## antipolar orthorhombic (Pbca) HfO2 with Ba on 6.25% of the cation sites and compensating vacancies on 3.12% of the O sites, clamped to the polar phase's (111) plane at +2% biaxial strain, in its own lowest orientation, one quasi-random Hf30Ba2O62 cell
HSE06 on r2SCAN+rVV10 geometries results
remark: not checked against measurements
energy of the highest filled state with respect to the polar Pca2_1 film's, with the anions as the alignment reference: -0.17 eV
CBM relative to the polar Pca21 film's CBM, anion-aligned: -0.03 eV

## initially bare tetragonal SrTiO3(001), SrO-ended, after replacing 5.0 O per nm² by 2 Cl each, removal of one surface atom as TiCl4(g), 1.21 nm² cell
r2SCAN+rVV10 results
remark: not checked against measurements; a rebuilt layer, which a real surface needn't reach; an upper bound
energy of removal at the most favourable site found, using surface ligands where any are needed: 7.76 eV